Within r2SCAN+SOC, the (100) surface of K2NiF4-type Sr2TiO4 (film thickness 9.7 Å) is found to have a surface energy of 1.17 J/m².
The (100) surface of tetragonal W2Cr in I4/mmm, no. 139 (film thickness 7.6 Å) was studied in DFT (r2SCAN), where its surface energy equals 3.61 J/m².
Within DFT (LDA), the (001) surface of body-centered cubic V (film thickness 5.9 Å) (remark: doubtful: it includes the strain energy of another functional's geometry) is found to have a surface energy of 3.06 J/m². As measured, V (bcc, Im-3m) has a mean surface energy of 2.5 J/m².
The (100) surface of tetragonal In4GaAs5 in I-4, no. 82 (film thickness 9.5 Å) was studied in hybrid DFT (HSE06) (remark: doubtful: it includes the strain energy of another functional's geometry), where its surface energy equals 0.82 J/m².
The (010) surface of monoclinic LiCaGaN2 in P21/c, no. 14 (film thickness 6.9 Å) was studied in DFT (PBEsol), where its surface energy equals 1.36 J/m².
Within SevenNet-l3i5 (machine-learned potential), the (100) surface of monoclinic HfTiNi2 in P21/m, no. 11 (film thickness 4.7 Å) is found to have a surface energy of 1.36 J/m².
The (100) surface of Sc3BiTe2 in I4/mmm (8.3 Å film) was studied in DFT (r2SCAN), where its surface energy equals 0.77 J/m².
Within DFT (PBEsol), the (101) surface of tetragonal VCo4Al5 in P4/mmm, no. 123 (film thickness 8.3 Å) is found to have a surface energy of 2.90 J/m².